{"compound": "LaPd5P", "space_group": "P4/mmm", "system": "Ca atom occupying a La lattice site, substituted fraction x = 1/4", "method": "HSE06", "substitution energy [eV]": 0.37}
{"compound": "Cr2NbMoN4", "space_group": "P3m1", "system": "C atom occupying a N lattice site (next to 3 Cr and 3 Nb), substituted fraction x = 1/16", "method": "BEEF-vdW", "substitution energy [eV]": 0.90}
{"compound": "delafossite YCuO2", "space_group": "R-3m", "system": "W atom occupying a Cu lattice site, substituted fraction x = 1/13", "method": "LDA", "remark": "doubtful: it includes the strain energy of another functional's geometry", "substitution energy [eV]": 2.05}
{"compound": "V3Mo", "space_group": "Fm-3m", "system": "Nb atom occupying a Mo lattice site, substituted fraction x = 1/8", "method": "r2SCAN+D3(BJ)", "substitution energy [eV]": 0.55}
{"compound": "TaPd", "space_group": "P4/nmm", "system": "Pb atom occupying a Ta lattice site, substituted fraction x = 1/16", "method": "PET-OMat-S (machine-learned potential)", "substitution energy [eV]": 1.55}
{"compound": "L12 TiPt3", "space_group": "Pm-3m", "system": "Li atom occupying a Pt lattice site, substituted fraction x = 1/24", "method": "MS-PBEl", "substitution energy [eV]": 0.62}
{"compound": "Ir3RhAl4", "space_group": "I4/mmm", "system": "Zn atom occupying an Al lattice site, substituted fraction x = 1/16", "method": "HSE06", "substitution energy [eV]": 0.89}
{"compound": "MgGeP2", "space_group": "I-42d", "system": "Cd substituting for Ge, 1 in 8", "method": "PET-MAD-S 1.6 (machine-learned potential)", "substitution energy [eV]": 1.55}
{"compound": "B20 PdAl", "system": "Ga atom occupying an Al lattice site, substituted fraction x = 1/16", "method": "r2SCAN+SOC", "substitution energy [eV]": 0.56}
{"compound": "Y4SnBi2", "space_group": "I-42d", "system": "Al substituting for Sn, 1 in 4", "method": "PBEsol", "substitution energy [eV]": 1.24}
{"compound": "YZnSn", "space_group": "P6_3/mmc", "system": "As atom occupying a Sn lattice site, substituted fraction x = 1/12", "method": "PET-OMAD-S (machine-learned potential)", "substitution energy [eV]": -0.22}
{"compound": "WSi4C5", "space_group": "R3m", "system": "P atom occupying a Si lattice site (site 4 of 4), substituted fraction x = 1/16", "method": "r2SCAN+SOC", "remark": "doubtful: it includes the strain energy of another functional's geometry", "substitution energy [eV]": 0.69}
{"compound": "Y8P3Se4S", "space_group": "R-3m", "system": "Sc atom occupying an Y lattice site (next to 2 P, 1 S and 3 Se), substituted fraction x = 1/16", "method": "r2SCAN+SOC", "remark": "doubtful: it includes the strain energy of another functional's geometry", "substitution energy [eV]": 0.54}
{"compound": "TiMoS2Se2", "space_group": "P3m1", "system": "Br atom occupying a S lattice site (next to 3 Ti), substituted fraction x = 1/8", "method": "LDA", "substitution energy [eV]": -0.35}
{"compound": "magnesium orthogermanate", "space_group": "Fd-3m", "system": "Ga atom occupying a Ge lattice site, substituted fraction x = 1/8", "method": "PET-OMat-S (machine-learned potential)", "substitution energy [eV]": 1.46}
{"compound": "La6PtSe5", "space_group": "C2/m", "system": "Sr substituting for La (site 1 of 2), 1 in 18", "method": "PBEsol", "substitution energy [eV]": 0.34}